DFT results

formula & symmetry & system & functional & average volume per atom [Å³/atom] \\
\hline
SrCaF4 & P4/mmm & - & DFT-r2SCAN & 14.8 \\
orthorhombic K₂TlPO₄ & Imm2, No. 44 & under biaxial strain of +1.5% in the (001) plane & DFT-PBEsol & 17.5 \\